DFT results

Compound  Symmetry  Case  Functional  Result
orthorhombic MgLu3Rh3Zn2  Amm2  -  DFT (r2SCAN)  formation energy -0.7 eV atom⁻¹
TaRuCoCu  Pmmm  -  MACE-MPA-0 (machine-learned potential)  formation energy -0.1 eV atom⁻¹
SrHOCl  P63mc  +2.25% biaxial strain in the (11-20) plane  DFT (r2SCAN)  V/N 19 Å³ per atom
orthorhombic FeRuPtAu5  Pmm2  -  PBEsol+DMFT  largest screened d-shell local moment in the paramagnetic phase 2.748 μ_B; largest equal-time local magnetic moment of any d shell 2.898 μ_B